{"compound": "Ga4SeS3", "system": "atomically thin sheet", "method": "DFT-PBE", "mean nearest-neighbor separation [Å]": 2.389, "geometric thickness (center to center of the outermost atoms) [Å]": 4.800, "lattice parameter along the a axis [Å]": 3.689, "unit-cell parameter b [Å]": 6.380, "average distance from Se to its 3 nearest neighbors [Å]": 2.476, "average distance from S to its 3 nearest neighbors [Å]": 2.380}
{"compound": "Mo4FeCoB4", "space_group": "P4/m, no. 83", "method": "SCAN", "average DOS within approximately ±0.4 eV of the Fermi level [states/eV per atom]": 0.485, "spin polarization near the Fermi level [%]": -6.63, "largest atomic spin magnetic moment [Bohr magnetons]": 2.220}
{"compound": "InGa5Te6", "space_group": "Cm, no. 8", "method": "SevenNet-0+D3(BJ) (machine-learned potential)", "lowest optical-branch frequency at the BZ center (negative for an imaginary mode) [cm^-1]": 30.28}
{"compound": "BaZrGe2", "space_group": "Pmn2_1, no. 31", "method": "DFT (LDA)", "lattice parameter along the a axis [Å]": 3.870, "unit-cell parameter b [Å]": 8.643, "unit-cell parameter c [Å]": 5.475, "crystal density [g cm⁻³]": 6.779, "mean nearest-neighbor separation [Å]": 2.757, "minimum atomic pair distance r_min [Å]": 2.592}
{"compound": "Co2RuNi2Si10", "space_group": "Imm2, no. 44", "method": "MACE-MPA-0 (machine-learned potential)", "formation energy [eV atom⁻¹]": -0.42}
{"compound": "HfPt2Se6", "space_group": "C2/m, no. 12", "system": "atomically thin sheet, 2 layers", "method": "DFT-PBE", "EA [eV]": 4.68}
{"compound": "CdHgTe2", "space_group": "P3m1", "system": "Al substituting for Hg, 11.1% Al", "method": "DFT-PBE", "calculated E_LUMO − E_HOMO [eV]": 0.000}
{"compound": "Heusler VMn2Al", "space_group": "Fm-3m", "method": "DFT-r2SCAN", "remark": "doubtful", "magnetic moment [μB per atom]": 0.50, "measured": "saturation moment per atom = 0.5 μB (L2_1 Heusler)"}